Simulation summary

1. amorphous InGaZnO4 of low density (4.75 g/cm³), O atom (bonded to 1 In, 2 Ga and 1 Zn at 1.89 to 2.27 Å), defect-free, quenched sample 3: r2SCAN meta-GGA (remark: such values missed their lab check; a learned potential made the glass) ¹⁷O QCC (C_Q) -3.28 MHz, quadrupolar asymmetry 0.88
2. wz-AlN with a cation-site B concentration of 25%, stress-free, one quasi-random Al36B12N48 cell: DFT-LDA stiffened longitudinal acoustic velocity along c 11.00 km/s
3. cyclo-CH₂CH₂CH₂CHCHCH_ads at the Cu(111) surface: rev-vdW-DF2 shortest adsorbate-to-substrate C–Cu bond distance 2.13 Å, length of the longest C-C bond within the adsorbed species 1.53 Å
4. clean (110) surface of molybdenum, bis(cyclopentadienyl)dihydridomolybdenum adsorbed on a full inhibitor layer of butanethiol (bound by BuSH → C4H9S* + ½ H2; 5.9 per nm²), 1.54 nm² cell, gas at 10 Pa: transition-state theory on rev-vdW-DF2//r²SCAN+rVV10 (remark: not checked against measurements; with estimated vibrations) log10 θ_eq of the intact molecule at 250 °C, neglecting reactions -10.6
5. single Mg adatom on free-standing pristine graphene: r²SCAN+rVV10 (remark: this method missed its lab check) binding energy at the most stable site, relative to the free atom (positive = bound) 0.14 eV, penetration transition-state energy vs. free atom 10.03 eV, adsorption energy at the most stable site relative to bulk Mg, negative if more stable than the bulk 1.67 eV, energy of the penetration transition state referenced to bulk Mg 11.84 eV
6. 4H-SiC(0001) slab with one OH adsorbed on each top-layer Si atom, etch step (*C)3Si(OH) + H2O(g) + H2O(g) → (*C)2Si(OH)2 + *CH + H2O(g) (H2O breaking the Si-C back bond, with a second H2O as the proton's relay), 0.98 nm² cell: rev-vdW-DF2//r²SCAN+rVV10 (remark: r2SCAN+rVV10 missed its lab check on barriers; a higher saddle may lie on the way; on the hexagonally stacked one of this polytype's two terraces; the saddle covers only a later part of the step) E_act (adsorbed reactants → TS) 4.60 eV, saddle-point energy relative to the separated-reactant asymptote 3.60 eV
7. an isolated pair of neutral F and V atoms, lowest electronic state found, positive if the V end is positive: scalar-relativistic r²SCAN μ at 0.125 Å separation -1.02 D, μ at 0.15 Å separation -0.97 D, μ at 0.2 Å separation -1.50 D, μ at 0.25 Å separation 1.72 D, μ at 0.3 Å separation 2.14 D, μ at 0.35 Å separation 2.09 D
8. wurtzite Al0.83Sc0.17N with Lu on 16.7% of the cation sites, stress-free, one quasi-random Al32Sc8Lu8N48 cell: r²SCAN+rVV10 mean net Bader charge of Al 2.49 e, mean net Bader charge of Lu 1.92 e, mean net Bader charge of Sc 1.89 e, mean net Bader charge of N -2.29 e